Calculated properties

Ge4S2SeTe (space group Pm)
functional: HSE06@PBE
calculated Eg^dir: 1.143 eV

ZrSnS4 (space group P2/m), uniaxial [001] strain of -2%
functional: PET-OMAD-S+D3(BJ) (machine-learned potential)
lowest ω_opt(Γ) (< 0 if imaginary): 56.10 cm⁻¹